Relaxed structures from a DFT study of interstitial H near the interface of Si3N4 on Si(111)

They can include metastable forms and reference structures, such as a clean host or a free molecule. Learned potentials proposed many of the starting structures, and made any amorphous part.

A periodic cell (H51N166Si344, charge +1), relaxed in HSE06:
561
Lattice="11.5491 13.3358 0 -11.5491 13.3358 0 -0.9832 0.6514 26.3475" pbc="T T T"
Si -4.114 6.497 0.435
Si -0.391 6.673 0.367
Si -0.286 9.099 0.422
Si -4.107 19.841 0.45
Si 1.611 3.395 0.491
Si 1.618 16.73 0.494
Si -0.4 20.023 0.463
Si 3.623 6.914 0.561
Si 1.833 10.218 0.556
Si 3.613 20.261 0.563
Si 1.78 23.524 0.65
Si -5.868 10.207 0.72
Si 5.688 10.211 0.71
Si -0.313 13.663 0.726
Si 11.23 13.655 0.725
Si -6.259 16.934 0.702
Si 5.288 16.938 0.699
Si -8.054 13.532 0.775
Si 3.503 13.53 0.772
Si -2.287 10.281 0.851
Si -2.229 23.575 0.923
Si -2.191 3.404 0.993
Si -2.197 16.725 0.995
Si 7.501 13.533 1.143
Si 1.648 5.705 1.181
Si -4.052 13.522 1.154
Si 1.647 19.027 1.185
Si -0.232 22.338 1.257
Si -4.073 8.844 1.388
Si 7.476 8.852 1.389
Si 3.678 9.093 1.44
Si -7.869 9.102 1.454
Si -9.968 12.403 1.493
Si 1.581 12.402 1.482
Si 5.478 12.412 1.546
Si -6.091 19.096 1.525
Si 5.449 19.101 1.52
Si -2.203 5.706 1.569
Si -6.076 12.409 1.551
Si -8.058 15.733 1.57
Si 3.494 15.728 1.57
Si -4.276 15.816 1.613
Si 7.274 15.829 1.608
Si -2.214 19.005 1.592
Si -0.218 2.419 1.715
Si -0.215 15.758 1.719
Si -2.089 12.432 1.797
Si 9.44 12.427 1.796
H -0.237 9.047 2.512
Si 1.664 5.7 3.671
Si 1.672 19.033 3.667
Si -0.224 22.356 3.713
Si -4.103 8.995 3.796
Si 7.451 8.987 3.791
Si 3.632 9.069 3.809
Si 3.633 22.397 3.815
Si -2.186 5.722 3.919
Si -9.918 12.403 3.864
Si -6.066 12.419 3.891
Si 1.642 12.401 3.862
Si 5.492 12.419 3.887
Si -7.992 15.735 3.915
Si 3.562 15.735 3.915
Si -4.162 15.768 3.949
Si 7.391 15.764 3.945
Si -6.035 19.093 3.888
Si -2.194 19.056 3.93
Si 5.517 19.092 3.884
Si -0.241 2.388 4.024
Si -0.236 9.047 4.035
Si -0.241 15.725 4.027
Si -2.131 12.4 4.083
Si 9.43 12.397 4.077
Si 1.692 21.247 4.536
Si 3.57 4.631 4.633
Si 1.73 7.894 4.594
Si -7.977 11.279 4.614
Si -4.13 11.258 4.607
Si 3.581 11.282 4.616
Si 7.428 11.254 4.599
Si 3.572 17.966 4.633
Si -2.147 21.293 4.62
Si -0.229 4.635 4.657
Si -2.199 7.933 4.691
Si -6.026 7.962 4.675
Si 5.524 7.965 4.671
Si -9.875 14.6 4.746
Si -6.062 14.635 4.713
Si 1.676 14.602 4.742
Si 5.49 14.632 4.711
Si 9.335 14.646 4.748
Si -2.217 14.652 4.749
Si -4.128 17.974 4.717
Si -0.228 17.973 4.655
Si 7.426 17.972 4.708
Si -0.213 24.55 4.685
Si -0.212 11.291 4.769
Si 1.69 21.25 6.93
Si -0.257 4.613 7.024
Si -2.189 7.938 7.042
Si 1.705 7.908 6.977
Si -6.036 7.963 7.031
Si 5.513 7.963 7.028
Si -7.961 11.281 6.958
Si -4.14 11.285 6.982
Si 3.592 11.282 6.961
Si 7.413 11.283 6.973
Si -7.963 17.943 7.024
Si 3.589 17.945 7.021
Si -0.256 17.95 7.02
Si -2.171 21.282 6.984
Si -0.235 24.611 7.025
Si -4.104 4.623 7.055
Si -0.234 11.303 7.093
Si -9.872 14.613 7.091
Si -6.04 14.63 7.062
Si -2.213 14.626 7.1
Si 1.679 14.614 7.091
Si 5.513 14.629 7.06
Si 9.338 14.623 7.096
Si -4.109 17.961 7.059
Si -2.202 10.185 7.731
Si 1.696 10.153 7.736
Si -2.196 23.516 7.713
Si 1.689 23.483 7.72
Si -4.13 6.839 7.818
Si -0.235 6.826 7.776
Si 3.618 6.809 7.824
Si -6.053 10.192 7.803
Si 5.501 10.192 7.801
Si -11.811 13.517 7.842
Si -7.94 13.476 7.802
Si 3.611 13.478 7.802
Si -4.112 20.186 7.792
Si -0.235 20.168 7.76
Si 3.602 20.153 7.802
Si -2.19 3.502 7.867
Si 1.656 3.516 7.853
Si -4.144 13.497 7.87
Si -0.262 13.543 7.875
Si 7.408 13.493 7.866
Si -2.19 16.843 7.866
Si -6.018 16.854 7.863
Si 1.657 16.854 7.85
Si 5.532 16.854 7.859
Si -2.201 23.517 10.035
Si 1.686 23.516 10.043
Si -0.234 6.816 10.12
Si -2.204 10.184 10.05
Si 1.69 10.182 10.057
Si -7.922 13.466 10.135
Si 3.628 13.467 10.135
Si -4.136 20.169 10.142
Si -0.236 20.156 10.107
Si -2.205 3.477 10.245
Si 1.644 3.52 10.231
Si -4.144 6.828 10.16
Si 3.629 6.784 10.188
Si -6.057 10.191 10.167
Si 5.495 10.191 10.165
Si -11.806 13.553 10.213
Si -0.257 13.566 10.237
Si -2.205 16.816 10.245
Si 5.566 16.85 10.247
Si 1.644 16.858 10.229
Si 3.622 20.124 10.172
Si -4.152 13.486 10.264
Si 7.399 13.484 10.259
Si -5.984 16.849 10.25
Si -0.255 9.079 10.718
Si -0.255 22.415 10.715
Si 3.561 9.026 10.844
Si -4.109 9.067 10.845
Si -7.939 15.697 10.836
Si 3.61 15.699 10.834
Si -4.104 22.404 10.839
Si 3.556 22.363 10.839
Si -2.197 5.737 10.874
Si -9.858 12.396 10.877
Si -2.178 12.374 10.89
Si 1.693 12.4 10.883
Si 9.373 12.369 10.882
Si -2.195 19.078 10.871
Si 1.684 5.754 11.019
Si 1.681 19.094 11.011
Si -0.278 2.442 11.123
Si -6.078 12.365 11.115
Si 5.472 12.365 11.113
Si -0.279 15.79 11.133
Si -5.995 19.06 11.117
Si 5.54 19.06 11.117
Si -4.104 15.687 11.165
Si 7.444 15.684 11.162
Si -0.289 9.08 13.005
Si -0.287 22.418 13.003
Si -7.944 15.693 13.134
Si 3.603 15.694 13.131
Si -2.2 5.8 13.191
Si 3.47 9.046 13.155
Si -4.16 9.083 13.162
Si -2.176 12.347 13.21
Si 9.376 12.344 13.204
Si -9.883 12.454 13.214
Si 1.666 12.455 13.218
Si -2.198 19.139 13.191
Si -4.158 22.418 13.157
Si 3.468 22.384 13.152
Si 1.772 5.804 13.406
Si 1.77 19.143 13.4
Si 5.395 12.322 13.55
Si -0.299 2.568 13.56
Si -6.154 12.323 13.552
Si -4.083 15.643 13.642
Si 7.465 15.639 13.638
Si -0.301 15.912 13.567
Si -5.952 19.072 13.56
Si 5.588 19.072 13.558
Si -2.193 8.042 13.874
Si -0.206 11.255 13.886
Si -2.19 21.381 13.876
Si -0.203 24.591 13.888
Si -6.122 8.094 14.002
Si 5.431 8.093 14.002
Si -4.106 11.251 14.018
Si 7.445 11.25 14.012
Si -9.879 14.704 14.032
Si 1.667 14.707 14.03
Si 1.522 8.063 14.072
Si -7.902 17.818 14.092
Si 3.64 17.819 14.091
Si 1.521 21.402 14.074
Si -0.257 5.031 14.202
Si -8.164 11.124 14.173
Si 3.386 11.123 14.174
Si -0.257 18.373 14.206
Si -3.92 4.65 14.332
Si -2.019 14.402 14.297
Si 9.531 14.398 14.295
Si -6.227 14.554 14.341
Si 5.318 14.553 14.337
Si -3.913 17.987 14.341
H -3.925 11.057 15.489
H 7.627 11.055 15.482
N -1.88 8.214 15.592
N -6.168 8.707 15.621
N 5.384 8.707 15.621
N 0.141 11.222 15.625
N -1.877 21.554 15.594
N 0.146 24.56 15.626
N -9.582 14.785 15.738
N 1.961 14.787 15.736
N -8.006 17.213 15.695
N 3.533 17.215 15.692
N -0.553 5.869 15.813
N 1.028 8.431 15.791
N -8.551 10.456 15.814
N 2.996 10.453 15.814
H -4.431 15.459 15.803
H 7.106 15.462 15.794
N -0.548 19.208 15.818
N 1.03 21.77 15.793
N -1.711 13.582 15.858
N 9.839 13.576 15.854
N -3.462 4.795 16.024
H -2.181 9.111 15.959
N -3.449 18.126 16.033
H -2.183 22.447 15.965
N -6.757 14.573 16.072
N 4.784 14.571 16.067
H -5.407 8.374 16.208
H 6.146 8.379 16.208
Si -0.43 7.611 16.303
Si 1.323 10.106 16.314
Si -8.197 15.577 16.311
Si 3.347 15.578 16.308
Si -0.428 20.952 16.31
Si 1.325 23.444 16.319
H -10.011 14.12 16.384
H 1.535 14.119 16.38
Si -1.841 5.006 16.63
Si -7.25 9.577 16.628
Si 4.299 9.573 16.627
Si -1.83 18.343 16.642
H -0.298 3.187 16.663
Si -0.59 12.396 16.657
H -0.285 16.524 16.679
Si -0.587 25.73 16.661
N -1.273 3.39 16.846
N -4.368 15.563 16.813
N 7.168 15.568 16.804
N -1.258 16.728 16.866
Si -2.788 13.369 17.202
Si 8.759 13.357 17.194
N -4.506 13.008 17.281
N 7.039 13.006 17.272
Si -4.427 17.259 17.262
Si 7.108 17.263 17.252
Si -7.504 17.72 17.282
Si 4.032 17.724 17.281
Si -5.598 14.484 17.381
Si 5.946 14.483 17.374
H 3.241 7.622 17.512
H -3.373 7.898 17.531
N -5.9 17.927 17.511
N 5.637 17.935 17.506
H 3.235 20.965 17.515
H -3.363 21.227 17.537
H -8.03 12.42 17.581
H 3.522 12.418 17.573
H 2.022 5.434 17.67
N -6.329 10.57 17.684
N 5.22 10.565 17.684
N -1.883 11.911 17.667
N -10.902 13.052 17.733
N 0.647 13.053 17.723
H 2.008 18.774 17.67
N -1.883 25.241 17.663
N 3.663 8.502 17.792
N 3.665 21.843 17.794
N -8.277 16.205 17.894
N 3.262 16.206 17.891
N 2.96 5.526 18.038
N -0.71 8.155 18.037
N 0.99 10.4 18.016
Si -4.936 11.502 18.044
Si 6.613 11.5 18.042
N 2.946 18.863 18.039
N -0.705 21.493 18.043
N 0.995 23.737 18.021
N -1.99 5.816 18.144
H -11.246 13.882 18.207
H 0.306 13.883 18.2
N -1.981 19.152 18.156
Si -1.906 2.707 18.273
Si -1.892 16.047 18.292
Si -2.28 7.442 18.379
N -2.152 14.372 18.441
N 9.385 14.37 18.428
Si -2.272 20.778 18.393
N -3.697 10.362 18.538
N 7.852 10.358 18.531
N -8.327 12.155 18.513
N 3.221 12.151 18.503
N -3.372 3.607 18.631
N -3.363 16.942 18.644
Si -9.994 11.934 18.71
Si 1.555 11.936 18.696
H -1.506 5.376 18.918
H -1.494 18.714 18.929
Si 0.088 9.334 19.025
N -6.406 14.762 19.023
N 5.134 14.763 19.014
Si 0.09 22.674 19.037
H 0.152 3.507 19.136
Si -2.306 11.217 19.136
Si -2.305 24.547 19.136
Si -7.096 11.152 19.181
Si 4.452 11.152 19.176
H 0.151 16.857 19.166
Si -7.11 8.382 19.301
Si 4.443 8.379 19.298
N -0.592 2.882 19.413
N -5.417 8.12 19.38
Si 3.768 15.887 19.45
N -0.586 16.222 19.44
N -5.417 21.445 19.376
N -5.657 12.055 19.495
N 5.886 12.059 19.487
H -4.208 14.406 19.549
H 7.333 14.415 19.541
Si -7.772 15.889 19.455
Si 3.097 5.572 19.746
Si -4.196 9.253 19.683
Si 3.085 18.911 19.747
Si -4.2 22.585 19.677
Si -2.847 14.001 19.948
Si 8.692 13.998 19.937
H -9.892 15.064 19.929
H 1.633 15.108 19.924
N -3.072 7.774 19.985
N -1.206 10.15 20
N -3.07 21.114 19.993
N -1.201 23.49 20.004
Si -3.757 4.166 20.163
N 3.714 7.125 20.152
Si -5.957 13.575 20.176
Si 5.587 13.578 20.167
Si -3.749 17.505 20.176
N 3.713 20.46 20.15
N -4.936 5.409 20.29
N 1.182 8.993 20.343
N -7.42 9.812 20.27
N 4.12 9.809 20.265
N -2.937 12.323 20.33
N 8.593 12.324 20.311
N -7.471 17.493 20.275
N 4.069 17.492 20.269
N -4.928 18.745 20.3
N -10.034 11.964 20.446
N 1.511 11.967 20.431
N 1.187 22.335 20.353
N 1.54 6.099 20.528
Si -4.715 7.009 20.464
N -9.091 15.314 20.501
N 2.448 15.307 20.497
N 1.535 19.44 20.539
Si -4.711 20.346 20.473
Si 2.207 7.682 20.822
H -2.457 7.861 20.796
Si 2.207 21.023 20.831
H -2.464 21.22 20.812
N -2.261 4.507 20.919
N -2.257 17.852 20.938
Si -1.169 3.146 20.982
Si -1.167 16.489 21.01
N 9.179 15.145 21.149
N -4.318 9.932 21.228
N 7.202 9.931 21.213
N -2.366 15.146 21.162
N -4.769 16.563 21.231
N 6.776 16.566 21.222
Si -6.03 17.744 21.226
Si 5.511 17.741 21.215
Si 1.371 10.485 21.337
N -7.166 12.955 21.277
N 4.375 12.957 21.265
Si 1.363 23.82 21.37
Si -8.773 12.509 21.621
Si 2.771 12.514 21.611
N -4.956 13.971 21.573
N 6.578 13.983 21.563
Si 7.74 11.543 21.706
Si -3.803 11.556 21.72
N 0.327 3.905 21.777
Si -1.341 10.099 21.762
N 0.34 17.248 21.791
Si -1.335 23.436 21.781
Si 0.662 5.562 21.878
Si 0.67 18.909 21.905
Si -7.784 9.646 22.032
Si 3.767 9.645 22.028
Si -3.927 15.291 21.974
Si 7.618 15.292 21.963
N -5.012 7.351 22.139
N -5.013 20.687 22.146
Si -9.456 15.292 22.212
Si 2.083 15.294 22.209
N -8.806 10.934 22.339
N 2.733 10.931 22.326
N 2.711 8.26 22.376
N 2.727 21.596 22.379
Si -2.116 5.023 22.505
N -0.845 6.211 22.47
Si -4.952 8.97 22.538
N 0.145 10.44 22.486
Si -2.109 18.372 22.525
N -0.833 19.541 22.525
Si -4.946 22.31 22.541
N 0.149 23.772 22.517
N -2.414 11.165 22.623
Si -6.048 13.135 22.579
Si 5.495 13.137 22.567
N -2.429 24.499 22.596
N -1.926 8.7 22.76
N -9.108 13.676 22.775
N 2.432 13.672 22.771
N -1.936 22.032 22.755
N -6.345 18.317 22.873
N 5.191 18.315 22.862
N -5.006 11.883 23.017
N 6.531 11.886 22.999
H 2.565 5.444 23.148
N 5.076 9.547 23.061
N -6.466 9.552 23.062
H 2.607 18.824 23.113
N -10.929 15.263 23.192
N 0.613 15.259 23.194
N -3.498 5.483 23.294
N 1.655 5.877 23.283
N -8.199 16.028 23.255
N 3.341 16.025 23.252
N -3.48 18.845 23.323
N 1.687 19.222 23.287
N -1.589 3.623 23.411
Si -5.089 6.1 23.372
N -1.589 16.947 23.404
Si -5.077 19.445 23.389
Si 0.106 3.526 23.485
Si 0.108 16.862 23.491
Si -1.06 7.451 23.615
N -3.728 15.238 23.672
N 7.821 15.241 23.661
Si -1.064 20.812 23.651
Si 1.973 7.528 23.768
Si -2.665 9.899 23.759
Si 1.97 20.881 23.775
Si -2.646 23.256 23.783
N -6.57 13.907 24.02
N 4.973 13.907 24.01
Si -8.237 14.414 24.034
Si 3.309 14.413 24.027
Si -7.137 17.187 24.005
Si 4.402 17.185 24
N 0.416 8.21 24.135
N -4.262 9.514 24.088
Si 0.27 9.941 24.108
Si -5.605 10.65 24.075
Si 5.946 10.653 24.064
N 0.424 21.546 24.135
N -4.264 22.868 24.074
Si 0.184 23.281 24.174
Si -2.414 2.664 24.583
Si -5.179 14.867 24.567
Si 6.368 14.864 24.555
Si -2.416 16.008 24.588
H 2.043 11.292 24.815
N -1.351 10.239 24.925
Si -10.946 15.056 24.9
Si 0.604 15.055 24.901
N -5.936 16.322 24.887
N 5.608 16.318 24.876
N -1.384 23.499 24.906
Si -3.198 5.668 24.972
H 3.887 7.991 24.952
H -9.536 11.202 24.958
H -1.377 11.261 24.992
Si -3.184 19.039 25.004
H 3.897 21.321 24.963
N -4.802 6.443 25.136
N -1.854 6.819 25.068
N -1.859 20.21 25.132
N 0.641 3.497 25.161
N 2.959 7.641 25.164
N 1.197 10.867 25.169
H -6.591 12.247 25.224
H 4.955 12.253 25.213
N 0.641 16.828 25.165
H -5.252 16.996 25.226
H 6.289 16.992 25.221
N -4.805 19.786 25.153
N 2.962 20.987 25.171
N -1.184 1.477 25.349
N -1.184 14.805 25.349
H -8.147 18.914 25.32
H 3.382 18.904 25.316
N 1.124 24.168 25.265
H -1.423 24.427 25.308
N -6.486 11.244 25.384
N 5.064 11.251 25.375
N -9.375 14.336 25.387
N 2.173 14.329 25.384
N -7.659 18.03 25.392
N 3.889 18.03 25.388
N -3.009 4.026 25.593
H -3.885 13.325 25.613
H 7.675 13.328 25.606
N -2.998 17.372 25.597
H 8.143 11.274 25.833
H -3.54 11.362 25.777
N -4.463 14.113 25.873
N 7.083 14.107 25.86
